When Rh thermal ALD on Rh(211) (precursor: RhCp(1,3-butadiene), reactant: H2) (doses: 10 Pa for 2 s then 100 Pa for 10 s, with 5 s purges) is calculated with a mean-field microkinetic model on RPBE//rev-vdW-DF2 (worse than guessing on published processes) (remark: this model missed its lab check; every site acts as a step edge in the model; the precursor already loosens a ligand as it lands; the model has no sink for the precursor's carbon, so any that stays limits growth; the window has gaps), the lowest temperature of the ALD window (scanned from 50 to 400 °C) is 50 °C. When the Ru(tmm)(CO)3/purge/O2/purge/H2/purge sequence for thermal ALD of Ru on Ru(10-15) (doses: 10 Pa for 2 s then 100 Pa for 10 s then 100 Pa for 10 s, with 5 s purges, tmm: trimethylenemethane) is calculated with a mean-field microkinetic model on rev-vdW-DF2 (worse than guessing on published processes) (remark: this model missed its lab check; every site acts as a step edge in the model; the precursor already loosens a ligand as it lands; the model has no sink for the precursor's carbon, so any that stays limits growth; the precursor may go on decomposing, so the real window may end far lower; the film may be impure), the lowest temperature of the ALD window (scanned from 50 to 400 °C) is 125 °C.